First-principles data

Task: estimate the r²SCAN+rVV10 result for a surface As atom (bonded to H and 3 Ga; 0.6 Å below the adsorbate-free surface's top heavy atom) beside the adsorbed product of the step N2H4 → NHNH2* + H* (N2H4 dissociates at a bond to H) on clean GaAs(110) (coverage 0.74 per nm²) (remark: the product may have lower forms).
Answer: length of the As–H bond 1.51 Å, shortest As–Ga bond 2.37 Å and longest As–Ga bond length 2.43 Å